{"formula": "4H-SiC", "case": "Pt dopant on a Si site (Pt_Si), 4H structure, defect on Si_h with net charge -1 and 3 unpaired electrons, carrier scattering not included, mean over crystal directions", "xc": "PBEsol (partly with r2SCAN force constants) + T-matrix and Boltzmann transport", "remark": "the same calculation in r2SCAN missed its lab check on dopants that give free carriers; the defect's scattering is probably a little low; leaves out scattering by the defect's spin or reorientation; from a small supercell, whose images affect the defect strongly", "defect concentration for a 10% reduction in lattice thermal conductivity at 300 K [per cm³]": 1.6e+18, "defect concentration for a 50% reduction in lattice thermal conductivity at 300 K [per cm³]": 3.1e+19}
{"formula": "C", "sg": "Fd-3m", "case": "Al on C's site, charge -1, no free-carrier scattering", "xc": "HSE06 (partly with r2SCAN force constants) + T-matrix and Boltzmann transport", "remark": "the same calculation in r2SCAN missed its lab check on dopants that give free carriers", "defect concentration for a 10% reduction in lattice thermal conductivity at 300 K [per cm³]": 1.8e+18, "defect concentration for a 50% reduction in lattice thermal conductivity at 300 K [per cm³]": 3.1e+19}
{"formula": "cubic InP", "sg": "F-43m", "case": "Cu dopant on an In site (Cu_In), charge state -2, free-carrier scattering neglected", "xc": "r2SCAN + T-matrix and Boltzmann transport", "remark": "this method missed its lab check on dopants that give free carriers; the defect's scattering is probably a little low; the change in the bonds probably reaches beyond the atoms calculated", "defect concentration for a 10% reduction in lattice thermal conductivity at 300 K [per cm³]": 1.2e+19, "defect concentration for a 50% reduction in lattice thermal conductivity at 300 K [per cm³]": 1.9e+20}
{"formula": "bixbyite In2O3", "sg": "Ia-3", "case": "La dopant on an In site (La_In), indium site of C2 point symmetry, uncharged defect", "xc": "HSE06 (partly with r2SCAN force constants) + T-matrix and Boltzmann transport", "remark": "the same calculation in r2SCAN missed its lab check", "defect concentration for a 10% reduction in lattice thermal conductivity at 300 K [per cm³]": 9.9e+19}
{"formula": "beta-Si3N4", "sg": "P63/m", "case": "Sn on Si's site, neutral, averaged over directions", "xc": "HSE06 (partly with r2SCAN force constants) + T-matrix and Boltzmann transport", "remark": "the same calculation in r2SCAN missed its lab check; may not be converged in the phonon mesh; this method makes the pure crystal's conductivity far too high; a defect's relative effect may be much too large", "defect concentration for a 10% reduction in lattice thermal conductivity at 300 K [per cm³]": 2.2e+18, "defect concentration for a 50% reduction in lattice thermal conductivity at 300 K [per cm³]": 3.8e+19}
{"formula": "MgO", "sg": "Fm-3m", "case": "F on O's site, charge +1, no free-carrier scattering", "xc": "r2SCAN + T-matrix and Boltzmann transport", "remark": "this method missed its lab check on dopants that give free carriers; the defect's scattering is probably a little low", "defect concentration for a 10% reduction in lattice thermal conductivity at 300 K [per cm³]": 1.2e+20}
{"formula": "cubic GaAs", "case": "Gd dopant on a Ga site (Gd_Ga), charge state q = 0", "xc": "HSE06 (partly with r2SCAN force constants) + T-matrix and Boltzmann transport", "remark": "the same calculation in r2SCAN missed its lab check; from a small supercell, whose images affect the defect strongly", "defect concentration for a 10% reduction in lattice thermal conductivity at 300 K [per cm³]": 2.6e+18, "defect concentration for a 50% reduction in lattice thermal conductivity at 300 K [per cm³]": 7e+19}
{"formula": "beta-Ga2O3", "sg": "C2/m", "case": "C on O's site, threefold (two tetrahedral Ga neighbors) O site, charge +4, C relaxed off the site, like an interstitial beside a vacancy, no free-carrier scattering, averaged over directions", "xc": "PBEsol (partly with r2SCAN force constants) + T-matrix and Boltzmann transport", "remark": "the same calculation in r2SCAN missed its lab check on dopants that give free carriers; the defect's scattering is probably a little low; rough, as an atom is too loosely held to be harmonic", "defect concentration for a 10% reduction in lattice thermal conductivity at 300 K [per cm³]": 6.2e+18, "defect concentration for a 50% reduction in lattice thermal conductivity at 300 K [per cm³]": 9e+19}
{"formula": "zinc-blende BP", "sg": "F-43m", "case": "H on P's site, neutral, H relaxed off the site", "xc": "PBEsol (partly with r2SCAN force constants) + T-matrix and Boltzmann transport", "remark": "the same calculation in r2SCAN missed its lab check; from a small supercell, whose images affect the defect strongly", "defect concentration for a 10% reduction in lattice thermal conductivity at 300 K [per cm³]": 1.9e+18, "defect concentration for a 50% reduction in lattice thermal conductivity at 300 K [per cm³]": 2.9e+19}
{"formula": "ZnInGaO4", "sg": "R3m", "case": "Ti on In's site, ordered model, charge +1, no free-carrier scattering, averaged over directions", "xc": "PBEsol (partly with r2SCAN force constants) + T-matrix and Boltzmann transport", "remark": "the same calculation in r2SCAN missed its lab check on dopants that give free carriers; the defect's scattering is probably a little low; the change in the bonds probably reaches beyond the atoms calculated; the real, disordered material conducts heat much less well", "defect concentration for a 10% reduction in lattice thermal conductivity at 300 K [per cm³]": 8.9e+19}
{"formula": "monoclinic HfO2", "sg": "P21/c", "case": "Sn on Hf's site, charge -2, no free-carrier scattering, averaged over directions", "xc": "r2SCAN + T-matrix and Boltzmann transport", "remark": "this method missed its lab check on dopants that give free carriers; the defect's scattering is probably a little low; the host's anharmonic force constants fit less well than usual", "defect concentration for a 10% reduction in lattice thermal conductivity at 300 K [per cm³]": 5.1e+19, "defect concentration for a 50% reduction in lattice thermal conductivity at 300 K [per cm³]": 7.2e+20}
{"formula": "diamond-cubic Ge", "case": "Pb at a substitutional site (Pb_Ge), charge state q = 0", "xc": "PBEsol (partly with r2SCAN force constants) + T-matrix and Boltzmann transport", "remark": "the same calculation in r2SCAN missed its lab check; the host's gap nearly or wholly closes in this functional", "defect concentration for a 10% reduction in lattice thermal conductivity at 300 K [per cm³]": 8.2e+18, "defect concentration for a 50% reduction in lattice thermal conductivity at 300 K [per cm³]": 2.1e+20}
{"formula": "cubic BN", "case": "Y dopant on a B site (Y_B), charge state q = 0", "xc": "HSE06 (partly with r2SCAN force constants) + T-matrix and Boltzmann transport", "remark": "the same calculation in r2SCAN missed its lab check; from a small supercell, whose images affect the defect strongly", "defect concentration for a 10% reduction in lattice thermal conductivity at 300 K [per cm³]": 2.4e+18, "defect concentration for a 50% reduction in lattice thermal conductivity at 300 K [per cm³]": 3.8e+19}
{"formula": "zinc-blende InAs", "case": "Ga dopant on an In site (Ga_In), charge state q = 0", "xc": "r2SCAN + T-matrix and Boltzmann transport", "remark": "this method missed its lab check; the host's gap nearly or wholly closes in this functional", "defect concentration for a 10% reduction in lattice thermal conductivity at 300 K [per cm³]": 4.6e+19, "defect concentration for a 50% reduction in lattice thermal conductivity at 300 K [per cm³]": 8.3e+20}
{"formula": "baddeleyite (ZrO2)", "case": "Sn dopant on a Zr site (Sn_Zr), direction-averaged value for charge-neutral defects", "xc": "HSE06 (partly with r2SCAN force constants) + T-matrix and Boltzmann transport", "remark": "the same calculation in r2SCAN missed its lab check; the host's anharmonic force constants fit less well than usual", "defect concentration for a 10% reduction in lattice thermal conductivity at 300 K [per cm³]": 1.2e+20}
{"formula": "wurtzite AlN", "sg": "P63mc", "case": "vanadium dopant on an Al site, charge state 0, 2 unpaired spins, isotropic average", "xc": "PBEsol (partly with r2SCAN force constants) + T-matrix and Boltzmann transport", "remark": "the same calculation in r2SCAN missed its lab check; leaves out scattering by the defect's spin or reorientation", "defect concentration for a 10% reduction in lattice thermal conductivity at 300 K [per cm³]": 7.2e+18, "defect concentration for a 50% reduction in lattice thermal conductivity at 300 K [per cm³]": 1.3e+20}